Crystal	Space group	Functional	Anisotropic Migdal–Eliashberg critical temperature Tc calculated with r²SCAN [K]	experiment
hexagonal NbSn₂	P6₂22	anisotropic Eliashberg theory in r²SCAN	4.8	NbSn2 (Fddd): superconducting temperature 2.6 K
orthorhombic Cu₆Zn₂Ge	Cmcm	anisotropic Eliashberg theory in r²SCAN	0.0	-